Simulation summary

- (100) intermetallic Co₂Pt₃Ni surface (No. 12), 13.1 Å thin film: EAM (force field) surface energy σ 2.32 J/m²
- magnesium mercury zinc telluride (MgHgZnTe₃) (No. 44), (100)-oriented surface, 6.7 Å thin film: PBEsol surface energy σ 0.30 J/m²
- Ta3CN2 (Amm2), (010) surface, 9.2 Å film: PBE surface energy σ 3.05 J/m²
- PbSn2O3 (P21/m), (010) surface, 5.9 Å film: MACE-MPA-0 (machine-learned potential) surface energy σ 0.45 J/m²